Calculated properties

Formula  System  Method  Remark  Parent-crystal ΔE vs. bulk monoclinic (P21/c) [meV per cation]
Pca2_1 Hf0.5Zr0.5O2 (101) slab in vacuum (8 cation layers)  P_s along c, interleaved Hf and Zr atomic layers, double-sided HF adsorption, 3 per side per 37 Å² cell  one-shot HSE06 on r2SCAN+rVV10 orbitals and geometries  not checked against measurements  66.1